{"compound": "half-Heusler TmPtSb", "method": "HSE12s", "calculated band gap [eV]": 0.00}
{"compound": "AuCu3", "space_group": "Pmmm", "system": "(110) surface, 8.6 Å film", "method": "HSE06", "calculated band gap [eV]": 0.00, "experiment": "bulk AuCu3 (phase not stated): band gap 0 eV (metallic, no gap)"}
{"compound": "ordered Sn0.125Ge0.875Se", "space_group": "Cm", "method": "evGW0@PBEsol", "calculated band gap [eV]": 1.13}
{"compound": "MnFe3Co", "space_group": "Imm2", "system": "(100) facet, 3.6 Å slab", "method": "HSE06", "calculated band gap [eV]": 0.00}
{"compound": "Ti3AuAl2", "space_group": "P4/mmm", "system": "(110) surface, 6.0 Å film", "method": "r2SCAN+SOC", "calculated band gap [eV]": 0.00}
{"compound": "La2Ru2Ga2C", "space_group": "C2/m", "method": "PBEsol", "calculated band gap [eV]": 0.00}
{"compound": "Cs2SbOF5", "space_group": "I4mm", "method": "HSE06", "calculated band gap [eV]": 5.17}
{"compound": "Ta6NbCo6", "space_group": "R-3m", "system": "(10-11) facet, 4.2 Å slab", "method": "HSE06", "calculated band gap [eV]": 0.00}
{"compound": "La6In2N", "space_group": "Fm-3m", "system": "(111) facet, 5.8 Å slab", "method": "HISS", "calculated band gap [eV]": 0.00}
{"compound": "Y2IrNi", "space_group": "Amm2", "system": "(010) facet, 3.9 Å slab", "method": "HSE12s", "calculated band gap [eV]": 0.00}
{"compound": "Sc3Co2RhPt6", "space_group": "C2/m", "method": "PBEsol+DMFT", "calculated band gap [eV]": 0.00}
{"compound": "LaAu2ZnGa2", "space_group": "P-3m1", "system": "(10-10) facet, 11.4 Å slab", "method": "BEEF-vdW", "calculated band gap [eV]": 0.00}
{"compound": "Cu2Ru3O8", "space_group": "C2/m", "system": "(100) facet, 14.1 Å slab", "method": "r2SCAN", "calculated band gap [eV]": 0.00}
{"compound": "AgZn4", "space_group": "C2/m", "system": "(001) surface, 16.5 Å film", "method": "HSE06", "calculated band gap [eV]": 0.00}
{"compound": "Cs2AuBr7", "space_group": "I4/mmm", "system": "(100) facet, 4.0 Å slab", "method": "r2SCAN", "calculated band gap [eV]": 0.88}
{"compound": "Ca6SnSiNF", "space_group": "F-43m", "method": "HSE06", "calculated band gap [eV]": 0.67}
{"compound": "Sc2O", "space_group": "I41/amd", "system": "(001) facet, 12.0 Å slab", "method": "HSE12s", "calculated band gap [eV]": 0.00}
{"compound": "Tl2Cu2HfS4", "space_group": "C2/m", "system": "(010) surface, 5.6 Å film", "method": "r2SCAN", "calculated band gap [eV]": 1.32}
{"compound": "Y6CSe5", "space_group": "C2/m", "method": "HSE06", "calculated band gap [eV]": 0.00}
{"compound": "ZrHf2Se3S3", "space_group": "Cm", "method": "HSE06+D3(BJ)", "calculated band gap [eV]": 1.41}
{"compound": "Al2Se3", "space_group": "P3m1", "system": "isolated sheet, 2-layer-thick film", "method": "sX-LDA", "remark": "doubtful: the gap is so narrow that the bands may be crossed or inverted", "calculated band gap [eV]": 0.08, "experiment": "bulk Al2Se3 (defect wurtzite, P63mc): band gap 3.1 eV (300 K)"}
{"compound": "AgCu5", "space_group": "Cmmm", "system": "(010) facet, 21.9 Å slab", "method": "PBEsol", "calculated band gap [eV]": 0.00}
{"compound": "TiTa2NbMo4", "space_group": "R-3m", "system": "(11-20) facet, 9.0 Å slab", "method": "HSE06", "calculated band gap [eV]": 0.00}
{"compound": "ordered Cd0.4Hg0.6S0.6Se0.4", "space_group": "Imm2", "method": "HISS", "calculated band gap [eV]": 1.10}